Formula, Case, Theory, Remark, Result
interstitial Cl in amorphous In-Ga oxide (In:Ga = 1:1), "at a site where it rests at charge -1 as a chloride ion, with Cl bonded to In at 2.43 Å, In at 2.95 Å, Fermi level at the conduction band minimum, against ½Cl2", r²SCAN, a learned potential made the glass; not checked against measurements; one site in one model, ΔE_f (charge -1) -0.71 eV
SiH3SiH2SiH2 on Si-terminated NiSi2(111) with 1.7 preadsorbed PF3 per nm², in-plane cell area 1.15 nm², optB88-vdW//rev-vdW-DF2, the same calculation in rev-vdW-DF2 missed its lab check on clean surfaces; an adsorbed state may be short-lived, reaction energy of formation from gaseous SiH4 and gaseous H2 -0.93 eV
CH3O adsorbed on Ru(10-15) precovered with 0.6 cymene per nm², "1.69 nm² cell, cymene: p-cymene", RPBE//rev-vdW-DF2, the same calculation in rev-vdW-DF2 missed its lab check on clean surfaces; the search may have missed a lower arrangement of the layer, formation energy w.r.t. CH4(g) + H2O(g) + H2(g) 0.71 eV
fluorine substituting for oxygen in amorphous InGaZnO4, "O site with Ga, Zn and In neighbors at 1.82, 2.01 and 2.11 Å in the pristine host, Fermi level at the CBM, relative to ½F2 and ½O2", HSE06 (relaxed in HSE06), a learned potential made the glass; not checked against measurements; one site in one model; includes a lasting rearrangement of the glass, ΔE_f (charge +1) -0.66 eV